Simulation summary

We ran PET-OMat-S (machine-learned potential) on GaInTe2 (space group #23) (ε_biax = +2% in the (100) plane, all other strains zero) and found that its strain energy is 3.123 meV/atom and its mean in-plane stress (negative in compression) is 0.760 GPa. When Pb4Se7Sn3 (space group #166) (+2% equibiaxial strain in (0001)) is calculated with LDA, the strain energy is 4.975 meV/atom and the mean in-plane stress (negative in compression) is 1.476 GPa. We ran non-SCC DFTB (tight binding) on alpha-quartz O2Si (ε_biax = +2% in the (0001) plane, all other strains zero) and found that its strain energy is 2.269 meV/atom and its mean in-plane stress (negative in compression) is 1.417 GPa. We ran LDA on Cd3Ga2O8Sn (space group #8) (+1.2% equibiaxial strain in (001)) and found that its strain energy is 2.119 meV/atom and its mean in-plane stress (negative in compression) is 2.366 GPa.